First-principles data

## CoI(a) → Co(a) + I(a) dissociation step on the Co(0001) facet
rev-vdW-DF2 results
remark: this method puts whole depositions too far uphill
ΔE of reaction with adsorbates at infinite separation: -0.12 eV

## decomposition of NH3* to NH2* + H* over Ir(211) in the presence of coadsorbed cyclopentadienyl (Cp) at 1.6 nm⁻², cell cross-section 1.82 nm^2
RPBE//rev-vdW-DF2 results
remark: not checked against measurements
ΔE of reaction with adsorbates at infinite separation: -0.60 eV

## (2×1)-reconstructed Si(100) carrying one F on every dimer atom, etch step F(g) → F (on its neighbour Si), with none of the surface's bonds parted (the first reaction of F• near the C-Si back bond of (*Si)2(*SiF)CF; C in place of the reacting Si atom), 1.18 nm^2 surface supercell
RPBE//r2SCAN+rVV10 results
remark: not checked against measurements; a structure isn't fully relaxed; its electronic state is in doubt
reaction energy from the separated reactants to the product: -3.21 eV

## hydroxylated α-Al2O3(0001), with 15.3 bridging OH per nm², reaction O-H* + O-Mg(OH)* → (O)2Mg* + H2O (condensation; following O-H* + MgCp2 → O-Mg(C5H5)* + CpH and then O-Mg(C5H5)* + H2O → O-Mg(OH)* + CpH; the grafted Mg is bonded to one O and two OH of the surface), 1.37 nm² cell
r2SCAN+rVV10 results
remark: not checked against measurements
reaction energy ΔE with the products at infinite separation: 1.40 eV
surface reaction energy before desorption of the gaseous product: 0.29 eV
desorption energy of the gas-phase product: 1.11 eV

## H scission step BH2OC(CH3)(CHC(CH3)(O))* → BHOC(CH3)(CHC(CH3)(O))* + H* on the (100) facet of Rh
r2SCAN+rVV10//rev-vdW-DF2 results
remark: not checked against measurements; a lower, chelated state may have been missed; a bond is so stretched that an adsorbate may be little more than its pieces
ΔE of reaction with adsorbates at infinite separation: -0.49 eV

## borosilicate glass with four B to 15 Si (modelled as Si30B8O72), reaction B-O + H2 → B-H + H-O of one molecule with one B-O bond, lowest found in a search over such bonds
PBE0-D3(BJ) on r2SCAN+rVV10 geometries results
remark: the same calculation in r2SCAN+rVV10 missed its lab check on reaction energies; the glass is a bond-switching model
Δ_rE relative to the infinitely separated molecule and glass, negative if exoergic: 0.31 eV

## GaN (10-10) surface, otherwise clean, reaction H2O(g) + CH3* → OH* + CH4(g) (exchange with a surface group; the molecule's H atom bonds to the surface group's C atom, and the rest of the molecule stays on the surface) at a surface Ga atom, H bonded to a neighbouring N, A = 1.32 nm² per cell
RPBE//r2SCAN+rVV10 results
remark: not checked against measurements
reaction energy from separated reactants to separated products: -0.81 eV

## CH3N(CH)CH2* → CH3N(CH)CH* + H* on Pt(111)
RPBE//rev-vdW-DF2 results
remark: not checked against measurements
ΔE of reaction with adsorbates at infinite separation: 0.18 eV

## amorphous Hf2Si2O5N2, reaction Hf-N + H2 → Hf-H + H-N of one molecule with one Hf-N bond, at one 2.46 Å bond picked as typical, with the attacked Hf bonded to 5 O and 3 N, and the leaving N to 1 Si and 3 Hf at angles of 94°, 94° and 127° to the bond
r2SCAN+rVV10 results
remark: this method missed its lab check on reaction energies; a learned potential made the glass; other bonds change too; the search is unsure in glasses with a metal
Δ_rE relative to the infinitely separated molecule and glass, negative if exoergic: 1.23 eV

## surface reaction Al(CH3)2ClF_ads → Al(CH3)ClF_ads + CH3_ads at the Al/Ru-terminated (110) surface of RuAl
r2SCAN+rVV10//rev-vdW-DF2 results
remark: this method puts whole depositions too far uphill; an adsorbate has partly split; the slab's lower magnetic state isn't used
ΔE of reaction with adsorbates at infinite separation: -0.63 eV

## amorphous Si2N2O with NH2, OH and NH surface densities of 1.7, 3.4 and 3.4 nm⁻², respectively, etch step (*NH)2(*O)SiF + HCl(g) → (*NH)(*O)SiClF + *NH2 (HCl breaking the Si-N back bond), Si site with initial bond lengths Si–F 1.59 Å, Si–O 1.64 Å, Si–N 1.69 and 1.71 Å, 1.71 Å bond cleaved, 1.18 nm² cell
RPBE//r2SCAN+rVV10 results
remark: not checked against measurements; its edge-sharing tetrahedra may be unusually reactive; one patch of a glass that a learned potential made; one site of one small amorphous model; the surface is metastable, as it has a lower form
reaction energy from separated reactants to product: -0.03 eV

## NiAl(110) with a terrace Br coverage of 1.1 nm⁻², etch step *Ni + *Br → NiBr(g) (the Ni is an adatom, and takes Br from the terrace), 0.92 nm^2 surface supercell
RPBE//r2SCAN+rVV10 results
remark: not checked against measurements; another form of the site takes a further ligand with no barrier; the open-shell product is less sure
ΔE_rxn (to separated products): 2.23 eV